Computed values

- (101) surface of α-cristobalite SiO2 with 4.9 NH2 groups per nm², band of the antisymmetric C-H stretch of CH3 bonded to Si (6 modes per cell) at the reacting site after the step N-H* + SiMe3(NMe2) → N-SiMe3* + HNMe2, A_cell = 1.6 nm²: r2SCAN+rVV10 (remark: one of several forms of this termination; the product may have lower forms) mean length of the stretching bonds 1.094 Å, Cartesian force constant between the bond's two atoms (along the bond) 30.0 eV/Å²
- Si(100)-(2×1), with one H on each dimer atom, band of the Si-Cl stretch of Cl bonded to Si (mixed with the motion of the slab's own bonds; one mode per cell) at the reacting site after the step Si-H* + HfCl4 → Si-Cl* + HfHCl3, 1.2 nm² cell: PBEsol (remark: the product may have lower forms) mean length of the stretching bonds 2.088 Å